Computed values

Calculations on ScAl$_{3}$Se$_{4}$Te$_{2}$ (C2, #5) with DFT-HSE06 (remark: doubtful: the cell and its end members may not have kept one structure) yield an excess enthalpy over a mechanical mixture of Immm Sc$_{2}$Se$_{2}$Te and Immm Al$_{2}$Se$_{2}$Te of 18.84 meV/atom.